DFT results

According to transition-state theory on ωB97M-V//r²SCAN+rVV10, the etch step (*O)2Si(OH)2 + HF(g) → (*O)2SiF(OH) + H2O(g) (HF replacing OH) on amorphous SiO2 with 4.1 OH per nm² (at a site where one Si atom starts bonded to O at 1.60, O at 1.63, O at 1.64, O at 1.64 Å, 1.45 nm² cell) (remark: r2SCAN+rVV10 missed its lab check on barriers; one patch of a glass that a learned potential made; one site of one small amorphous model; the surface is metastable, as it has a lower form) has a log10 k (k in s⁻¹) at 25 °C, starting from the adsorbed state of -4.9, a log10 k (k in s⁻¹) at 250 °C, starting from the adsorbed state of 2.4 and a log10 k (k in s⁻¹) at 600 °C, starting from the adsorbed state of 6.3. According to transition-state theory on rev-vdW-DF2//r²SCAN+rVV10, the etch step (*N)2(*NH)SiF + HF(g) → (*N)2SiF2···*NH2 (HF adding across the Si-N back bond (to *NH)) on β-Si3N4(0001) with a mixed termination of 6.0 OH nm⁻² and 6.0 NH nm⁻² (lateral cell size: 1.50 nm²) (remark: r2SCAN+rVV10 missed its lab check on barriers; the surface is metastable, as it has a lower form) has a log₁₀ of the surface reaction rate constant k (s⁻¹) from the adsorbed state at 25 °C of -9.5, a log₁₀ of the surface reaction rate constant k (s⁻¹) from the adsorbed state at 250 °C of -0.1 and a log₁₀ of the surface reaction rate constant k (s⁻¹) from the adsorbed state at 600 °C of 4.8. At the transition-state theory on HSE06-D3(BJ)//r²SCAN+rVV10 level, the etch step (*Ge)(*GeH)2Ge(OH) + H2O(g) + H2O(g) → (*Ge)(*GeH)Ge(OH)2 + *GeH2 + H2O(g) (H2O breaking the Ge-Ge chain bond, with a second H2O as the proton's relay) on (110) surface of germanium with every outermost atom terminated by a single hydrogen atom (lateral cell size: 1.36 nm²) (remark: r2SCAN+rVV10 missed its lab check on barriers; a lower path may exist) shows a log₁₀ of the surface reaction rate constant k (s⁻¹) from the adsorbed state at 25 °C of -28.2, a log₁₀ of the surface reaction rate constant k (s⁻¹) from the adsorbed state at 250 °C of -11.3 and a log₁₀ of the surface reaction rate constant k (s⁻¹) from the adsorbed state at 600 °C of -2.3.